Formula; System; Functional; Remark; Formation energy from bulk corundum (α, R-3c) and free H2O molecules at 0 K [meV per cation]; Energy of the crystal that it was cut from relative to the bulk α (corundum, R-3c) phase [meV per cation]
(001) slab in vacuum with 6 cation layers cleaved from bulk θ-Al2O3 (space group C2/m); Miller indices referred to a 11.8 × 2.9 × 5.6 Å cell, 2×1 surface cell, 1 H2O adsorbed per 34 Å² cell on each surface; LDA on r2SCAN+rVV10 geometries; not checked against measurements; 248.3; 127.8